Computed values

Q: What does GGA-PBE give for GaInTeSe (Ima2) (remark: doubtful: it includes the strain energy of another functional's geometry)?
A: The E_mix (ref. InGaSe2 and InGaTe2, both I4/mcm) is 10.41 meV per atom.